| Formula | Symmetry | Theory | Result |
|---|---|---|---|
| CuHfN2 | I41/amd | r²SCAN | electronic density of states near the Fermi level (within about 0.2 eV) 0.309 states/eV per atom |
| ordered Sn0.5Si0.125Ge0.375 | Pmm2, no. 25 | PBEsol | volume per atom 28.0 Å³/atom |